Computed values

Task: estimate the RPBE//rev-vdW-DF2 result for the surface reaction C2H4(ads) + O(ads) → CH2CH(ads) + OH(ads) on Ir(111) (remark: not checked against measurements).
Answer: reaction energy (each species adsorbed separately) 0.14 eV

Task: estimate the rev-vdW-DF2//r2SCAN+rVV10 result for the reaction Si-H* + SiH3Me → Si-SiH2Me* + H2 (SiH3Me = methylsilane) on Si(110), with one H on each top Si atom (1.25 nm² cell) (remark: not checked against measurements).
Answer: reaction energy (from the separated reactants to the adsorbed products) -0.13 eV, reaction energy (from the separated reactants to the separated products) -0.08 eV and desorption energy of the gaseous product 0.05 eV

Q: What does rev-vdW-DF2 give for the reaction Al(C2H5)F2* → Al(C2H5)F* + F* on Al-terminated Al3Ta(110) (remark: this method puts whole depositions too far uphill)?
A: The reaction energy (each species adsorbed separately) is 0.73 eV.

Q: What does r2SCAN+rVV10//rev-vdW-DF2 give for dissociation of adsorbed CH2NC(CH3)NCH into adsorbed CH2NC(CH3)NC and an adsorbed H atom on Ni-terminated δ-Ni2Si(100) (axes b < a < c) (remark: not checked against measurements)?
A: The reaction energy (each species adsorbed separately) is 0.25 eV.

Q: What does rev-vdW-DF2//r2SCAN+rVV10 give for the reaction HfI4 → HfI3* + I* on amorphous TiO2 with 4.1 OH/nm² (surface cell area 1.46 nm²) (remark: not checked against measurements; one patch of a glass that a learned potential made; other bonds change too)?
A: The reaction energy (from the separated reactants to the adsorbed products) is -1.34 eV.

Task: estimate the optB88-vdW//rev-vdW-DF2 result for CH3CH(CH3)NH2* → CH3CH(CH3)NH* + H* on Al/Ni-terminated NiAl(110) (remark: not checked against measurements).
Answer: reaction energy (each species adsorbed separately) 0.17 eV

Task: estimate the rev-vdW-DF2 result for CH3O(ads) → HCHO(ads) + H(ads) on the Mo(321) surface (remark: not checked against measurements).
Answer: reaction energy (each species adsorbed separately) -0.13 eV

Q: What does rev-vdW-DF2 give for CH3CH2CH2C(ads) → CH3CH2CHC(ads) + H(ads) on the Pt(111) surface (remark: not checked against measurements)?
A: The reaction energy (each species adsorbed separately) is 0.13 eV.

Q: What does rev-vdW-DF2 give for the elementary step CH3CH2CHC* + * → CH3CHCHC* + H* on Al3Ti(110) with Al termination (remark: not checked against measurements)?
A: The reaction energy (each species adsorbed separately) is 0.28 eV.

Task: estimate the rev-vdW-DF2 result for the elementary step CH3C(CH)O* + * → CH3C(C)O* + H* on RuAl(100) with Al termination (remark: not checked against measurements).
Answer: reaction energy (each species adsorbed separately) 0.32 eV

Q: What does RPBE//rev-vdW-DF2 give for the surface reaction CHCHCH2O(ads) + O(ads) → CCHCH2O(ads) + OH(ads) on Co(0001) (remark: not checked against measurements)?
A: The reaction energy (each species adsorbed separately) is 0.02 eV.

Q: What does optB88-vdW//rev-vdW-DF2 give for CH2CCCHCHCHCC* → CH2CCCHCHCH* + C2* on Al/Ir-terminated IrAl(110) (remark: not checked against measurements)?
A: The reaction energy (each species adsorbed separately) is 0.19 eV.

Q: What does r2SCAN+rVV10//rev-vdW-DF2 give for the reaction PH3* → PH2* + H* on Ni/Si-terminated NiSi(111) (remark: not checked against measurements)?
A: The reaction energy (each species adsorbed separately) is -1.05 eV.

Q: What does r2SCAN+rVV10//rev-vdW-DF2 give for H loss from CH2C* to give CHC* and H* on the Si-terminated (210) facet of TiSi (axis convention b < c < a) (remark: not checked against measurements)?
A: The reaction energy (each species adsorbed separately) is 0.31 eV.

Task: estimate the r2SCAN+rVV10//rev-vdW-DF2 result for scission of AlH2F* into AlH2* and F* on γ-TiAl(110) terminated by Al (remark: this method puts whole depositions too far uphill; a bond is so stretched that an adsorbate may be little more than its pieces; the slab's lower magnetic state isn't used).
Answer: reaction energy (each species adsorbed separately) 0.53 eV

Task: estimate the RPBE//r2SCAN+rVV10 result for the etch step *WBr + *Br → WBr2(g) (the W is an adatom, and takes Br from the terrace) on W(110) whose terrace holds 0.9 Br atoms per nm² (1.13 nm² supercell) (remark: not checked against measurements; the initial surface has a lower form; the open-shell product is less sure).
Answer: reaction energy (to the separated products) 5.37 eV

Q: What does HSE06-D3(BJ)//r2SCAN+rVV10 give for the reaction O-Zr(C5H5)(NMe2)2* + NH2 → O-Zr(C5H5)(NMe2)(NMeCH2)* + NH3 (hydrogen abstraction by a radical; following O-H* + ZrCp(NMe2)3 → O-Zr(C5H5)(NMe2)2* + HNMe2; the grafted Zr is bonded to one O of the surface) on low-cristobalite SiO2(101) carrying 4.9 single (Q³) SiOH groups per 100 Å² (cell area 1.63 nm²) (remark: not checked against measurements)?
A: The reaction energy (from the separated reactants to the separated products) is -0.83 eV, the reaction energy (from the separated reactants to the separated products, at the best site found) is -0.87 eV, the reaction energy (from the separated reactants to the adsorbed products, before desorption) is -1.49 eV and the desorption energy of the gaseous product is 0.67 eV.

Q: What does r2SCAN+rVV10//rev-vdW-DF2 give for the surface reaction Rh(C2H5)F5(ads) + H(ads) → RhF5(ads) + C2H6(ads) on Rh(111) (remark: this method puts whole depositions too far uphill; the energy of spin polarization is rev-vdW-DF2's; the slab's lower magnetic state isn't used)?
A: The reaction energy (each species adsorbed separately) is -0.65 eV.

Q: What does r2SCAN+rVV10 give for the reaction SnCl4 → SnCl3* + Cl* on Ge(100) (2×1) reconstructed surface with every dimer atom capped by one H (surface cell area 1.28 nm²) (remark: not checked against measurements)?
A: The reaction energy (from the separated reactants to the adsorbed products) is -0.79 eV.

Q: What does RPBE//rev-vdW-DF2 give for Si(CH3)2(CHCH2)(a) → Si(CH3)(CHCH2)(a) + CH3(a) on the copper (111) surface (remark: not checked against measurements)?
A: The reaction energy (each species adsorbed separately) is 1.08 eV.

Task: estimate the rev-vdW-DF2//r2SCAN+rVV10 result for the reaction [C5H7O2]* + Hf(MeCp)2Me(OMe) → Me* + [C5H7O2]Hf(MeCp)2(OMe)* (Hf(MeCp)2Me(OMe) = methoxo(methyl)bis(methylcyclopentadienyl)hafnium) at a full inhibitor layer of acetylacetone (enol) (bound by Hacac + OH* → C5H7O2* + H2O; 3.3 per nm²) on amorphous HfO2 with 6.7 OH/nm² (surface cell area 1.19 nm²) (remark: not checked against measurements; a product has no bond to the surface, and might desorb; one patch of a glass that a learned potential made).
Answer: reaction energy (from the separated reactants to the adsorbed products) 0.07 eV

Task: estimate the rev-vdW-DF2 result for the reaction Mo((CH3)3CNH)N* → MoN* + (CH3)3CNH* on Mo/N-terminated β-Mo2N(001) (remark: this method puts whole depositions too far uphill).
Answer: reaction energy (each species adsorbed separately) 0.60 eV

Task: estimate the r2SCAN+rVV10//rev-vdW-DF2 result for the reaction C6H6* → CHCHCHCHCHCH* on Ni(111) (remark: not checked against measurements).
Answer: reaction energy (each species adsorbed separately) 0.73 eV

Q: What does HSE06-D3(BJ)//r2SCAN+rVV10 give for the etch step (*N)SiF3 + COF2(g) → *N(COF) + SiF4(g) (COF2 breaking the last Si-N back bond; once the site has reacted with 2 HF) on a-Si3N4 slab carrying 4.3 F and 4.3 NH per nm² of surface (initial coordination shell of the reacting Si: 3 F at 1.57, 1.58 and 1.58 Å plus 1 N at 1.67 Å, scissile bond 1.67 Å, supercell area 1.16 nm²) (remark: not checked against measurements; its edge-sharing tetrahedra may be unusually reactive; one patch of a glass that a learned potential made; one site of one small amorphous model; the surface is metastable, as it has a lower form)?
A: The reaction energy (from the separated reactants to the separated products) is -0.78 eV, the reaction energy (from the separated reactants to the adsorbed products, before desorption) is -1.19 eV and the desorption energy of the gaseous product is 0.41 eV.

Task: estimate the r2SCAN+rVV10//rev-vdW-DF2 result for the step in which adsorbed MoCl5 and adsorbed SiCl3 react to give adsorbed MoCl4 and adsorbed SiCl4 on Si-terminated Mo3Si(110) (remark: this method puts whole depositions too far uphill).
Answer: reaction energy (each species adsorbed separately) 0.82 eV

Task: estimate the r2SCAN+rVV10//rev-vdW-DF2 result for the reaction Al(Me-amd)* → Al* + Me-amd* on Al/Rh-terminated RhAl(110) (Me-amd: N,N'-dimethylacetamidinate) (remark: this method puts whole depositions too far uphill).
Answer: reaction energy (each species adsorbed separately) 1.04 eV

Task: estimate the rev-vdW-DF2 result for CHC(O)NC(a) → CNCO(a) + CH(a) on the ruthenium (10-15) surface (remark: not checked against measurements).
Answer: reaction energy (each species adsorbed separately) -0.43 eV

Q: What does rev-vdW-DF2 give for the reaction Co(acac)3* → Co(CH3C(O)CHC(CH2)O)(acac)2* + H* on Co/Si-terminated CoSi(100) (acac: acetylacetonate) (remark: this method puts whole depositions too far uphill)?
A: The reaction energy (each species adsorbed separately) is -1.22 eV.

Task: estimate the r2SCAN+rVV10 result for the reaction [C6H5N]H* + MoO2Cl2 → [C6H5N]MoO2Cl* + HCl at a full inhibitor layer of aniline (bound by aniline + OH* → C6H6N* + H2O; 2.3 per nm²), less one molecule per cell, on hydroxylated monoclinic ZrO2 (-111) surface with a bridging OH density of 4.5 nm⁻² (surface cell area 1.33 nm²) (remark: not checked against measurements).
Answer: reaction energy (from the separated reactants to the separated products) -1.74 eV

Task: estimate the RPBE//rev-vdW-DF2 result for SiH3N(CH3)2* → N(CH3)2* + SiH3* on Si-terminated TaSi2(10-12) (remark: not checked against measurements).
Answer: reaction energy (each species adsorbed separately) -0.17 eV

Q: What does r2SCAN+rVV10//rev-vdW-DF2 give for the reaction Ta(NH3)Br3* → TaBr3* + NH3* on N-terminated ε-TaN(10-11) (remark: this method puts whole depositions too far uphill)?
A: The reaction energy (each species adsorbed separately) is -0.48 eV.

Q: What does HSE06-D3(BJ)//r2SCAN+rVV10 give for the reaction O-[C6H11]* + MoCl5 → O-MoCl4* + [C6H11]Cl at a full inhibitor layer of 3-hexyne (bound by hexyne + H* → C6H11*; 2.7 per nm²) on amorphous MoO3 surface bearing 4.1 OH groups per square nanometer, a model of the native oxide on Mo metal (surface cell area 1.46 nm²) (remark: not checked against measurements; one patch of a glass that a learned potential made)?
A: The reaction energy (from the separated reactants to the adsorbed products) is -0.20 eV and the reaction energy (from the separated reactants to the separated products) is 0.19 eV.